DFT results

Task: estimate the r2SCAN+rVV10 result for a slab model of the monoclinic ZrO₂ (111) surface (P21/c, free-standing, 8 cation layers) (with 4 H2O taken up on each face per 49 Å² cell) (remark: not checked against measurements).
Answer: mean cation–O bond length for 3-coordinate O at the surface 2.12 Å, avg. Bader charge of surface O (CN = 3) -1.31 e, mean cation–O bond length for 4-coordinate O at the surface 2.19 Å, avg. Bader charge of surface O (CN = 4) -1.35 e, mean d(M–OH) for surface OH bonded to 1 cation 2.13 Å and mean net Bader charge of OH attached to 1 cation at the surface -0.70 e